First-principles data

diamond cubic elemental silicon (Fd-3m), nearest-neighbor Bi_Si–Zn_Si pair, q = 0, S = 1/2, approximate Cs symmetry by PBEsol on HSE06 geometries (remark: probably depends on the cell's size) -> total spin-up minus spin-down population of the Bi atoms 0.01 electrons, total spin-up minus spin-down population of the Si atoms 0.91 electrons, total spin-up minus spin-down population of the Zn atoms 0.08 electrons